| crystal | symmetry | case | method | remark | result |
|---|---|---|---|---|---|
| Ti3VC2P2 | P-3m1 | - | PBEsol+DMFT | - | largest lasting moment of a d shell in the paramagnet 0.166 μB; largest instantaneous moment of a d shell 1.786 μB; mass enhancement of the quasiparticles 1.129 |
| Ni3In2Se2 | R-3m | - | PBEsol+DMFT | - | largest lasting moment of a d shell in the paramagnet 0.073 μB; largest instantaneous moment of a d shell 0.981 μB; mass enhancement of the quasiparticles 1.306 |
| cobalt mononitride | F-43m | - | PBEsol+DMFT | - | largest lasting moment of a d shell in the paramagnet 0.298 μB; largest instantaneous moment of a d shell 1.643 μB; mass enhancement of the quasiparticles 1.466 |
| ErPdO2 (erbium palladium oxide) | R-3m | - | PBEsol+DMFT | - | largest lasting moment of a d shell in the paramagnet 0.141 μB; largest instantaneous moment of a d shell 0.884 μB; mass enhancement of the quasiparticles 1.444 |
| LiVOsSn | F-43m | on the lattice of LiNbOsSn | PBEsol+DMFT | - | largest lasting moment of a d shell in the paramagnet 0.129 μB; largest instantaneous moment of a d shell 1.881 μB |
| Ag3Mn3VS8 (silver manganese vanadium sulfide) | R-3m | - | PBEsol+DMFT | - | largest lasting moment of a d shell in the paramagnet 3.545 μB; largest instantaneous moment of a d shell 3.731 μB |
| Sr3Cu2Fe2O5S2 | I4/mmm | biaxial ε∥ = -1%, (001) plane | PBEsol+DMFT | - | largest lasting moment of a d shell in the paramagnet 4.622 μB; largest instantaneous moment of a d shell 4.657 μB |
| Ca2MnBr6 (calcium manganese bromide) | R-3 | - | PBEsol+DMFT | - | largest lasting moment of a d shell in the paramagnet 4.875 μB; largest instantaneous moment of a d shell 4.887 μB |
| Ni5SnP (nickel tin phosphide) | P4/mmm | - | PBEsol+DMFT | - | largest lasting moment of a d shell in the paramagnet 0.061 μB; largest instantaneous moment of a d shell 0.983 μB; mass enhancement of the quasiparticles 1.335 |
| ScMnPt2 | P4/mmm | - | PBEsol+DMFT | - | largest lasting moment of a d shell in the paramagnet 3.653 μB; largest instantaneous moment of a d shell 3.783 μB |
| Y2MnNi4As3 (yttrium manganese nickel arsenide) | P-4m2 | - | PBEsol+DMFT | - | largest lasting moment of a d shell in the paramagnet 3.472 μB; largest instantaneous moment of a d shell 3.635 μB |
| D019 MoIr3 | - | - | PBEsol+DMFT | - | largest lasting moment of a d shell in the paramagnet 0.077 μB; largest instantaneous moment of a d shell 1.759 μB; mass enhancement of the quasiparticles 1.033 |
| TiCo4Al3 | I4/mmm | - | PBEsol+DMFT | - | largest lasting moment of a d shell in the paramagnet 0.246 μB; largest instantaneous moment of a d shell 1.581 μB; mass enhancement of the quasiparticles 1.492 |
| CuNi intermetallic | Pmma | lattice parameters set to CuPt values | PBEsol+DMFT | - | largest lasting moment of a d shell in the paramagnet 0.462 μB; largest instantaneous moment of a d shell 1.024 μB; mass enhancement of the quasiparticles 3.013 |
| Fe3CuO | Pm-3m | - | PBEsol+DMFT | - | largest lasting moment of a d shell in the paramagnet 1.845 μB; largest instantaneous moment of a d shell 2.372 μB; mass enhancement of the quasiparticles 4.596 |
| CrNiPd6 intermetallic | P4/mmm | - | PBEsol+DMFT | not the ground state | largest lasting moment of a d shell in the paramagnet 4.136 μB; largest instantaneous moment of a d shell 4.255 μB |
| Ni7Ag4 intermetallic | C2/m | lattice parameters set to Pt7Ag4 values | PBEsol+DMFT | - | largest lasting moment of a d shell in the paramagnet 0.633 μB; largest instantaneous moment of a d shell 1.040 μB; mass enhancement of the quasiparticles 3.413 |
| L10 MnGa | P4/mmm | +1% uniaxial strain parallel to [110] | PBEsol+DMFT | not the ground state | largest lasting moment of a d shell in the paramagnet 2.393 μB; largest instantaneous moment of a d shell 2.861 μB |
| WC-type molybdenum monocarbide | - | - | PBEsol+DMFT | - | largest lasting moment of a d shell in the paramagnet 0.061 μB; largest instantaneous moment of a d shell 1.705 μB; mass enhancement of the quasiparticles 1.062 |
| LuMn2Sn2 intermetallic | I4/mmm | lattice parameters set to LuMn2Ge2 values | PBEsol+DMFT | - | largest lasting moment of a d shell in the paramagnet 2.496 μB; largest instantaneous moment of a d shell 2.939 μB |
| FePt12In3 | P4/mmm | - | PBEsol+DMFT | - | largest lasting moment of a d shell in the paramagnet 2.927 μB; largest instantaneous moment of a d shell 3.058 μB |
| NbPt3Se6Te2 | P3m1 | - | PBEsol+DMFT | - | largest lasting moment of a d shell in the paramagnet 0.389 μB; largest instantaneous moment of a d shell 1.756 μB; mass enhancement of the quasiparticles 1.216 |
| Gd6CoTe2 | P-62m | -2% uniaxial strain along [0001] | PBEsol+DMFT | - | largest lasting moment of a d shell in the paramagnet 0.150 μB; largest instantaneous moment of a d shell 1.456 μB; mass enhancement of the quasiparticles 1.052 |
| ZrNiGe (zirconium nickel germanide) | Pnma | - | PBEsol+DMFT | - | largest lasting moment of a d shell in the paramagnet 0.058 μB; largest instantaneous moment of a d shell 1.014 μB; mass enhancement of the quasiparticles 1.172 |